At the r²SCAN level, CoMn₂Rh (Imm2, orthorhombic) shows a formation energy of -0.23 eV per atom.
According to r²SCAN, AsN₂Pa₂ (P-3m1, trigonal) has a formation energy of -1.85 eV per atom.
At the r2SCAN+rVV10 level, C₂₀H₁₂Cl₄N₂ (P2₁/c, monoclinic) shows an electron effective mass of 5.00 electron masses.
At the r2SCAN+rVV10 level, KMgInI4 (P21/m) shows an electrons per atom (filled shells, K 3p) of 6.0, a band centre from the valence band top (filled shells, K 3p) of -13.50 eV, an electrons per atom (filled shells, In 5s) of 2.0, a band centre from the valence band top (filled shells, In 5s) of -2.59 eV, an electrons per atom (filled shells, In 5p) of 1.0 and an electrons per atom (filled shells, I 5p) of 5.6.
According to r2SCAN+rVV10 shifted to the HSE06 gap, Cl₅Fr₂Na₃ (Immm, orthorhombic) has a refractive index at long wavelengths of 1.59, an electronic permittivity of 2.54, a refractive index at 589 nm of 1.61, a birefringence at long wavelengths of 0.008, a birefringence at 589 nm of 0.010 and a Abbe number of 48.
According to r²SCAN, NiPtCu (P4/nmm) has an absorption of a small sphere in water (400 to 700 nm) of 17 μm²/μm³ and an absorption of a small sphere in water (700 to 1350 nm) of 3.2 μm²/μm³.
According to r2SCAN+rVV10, Cu₂Se₄Ta (P-42m, tetragonal) has a plasma frequency of 1.69 eV, a rms Fermi velocity of 2.15 ×10⁵ m/s, a resistivity times mean free path of 40.2 ×10⁻¹⁶ Ω m², a lowest plasma frequency of 1.67 eV, a highest plasma frequency of 1.71 eV and a resistivity times mean free path along best axis of 36.1 ×10⁻¹⁶ Ω m².
According to r2SCAN+U, F₆Na₃Ti (P2₁/c, monoclinic) has a site moments (Ti) of 0.72 μB.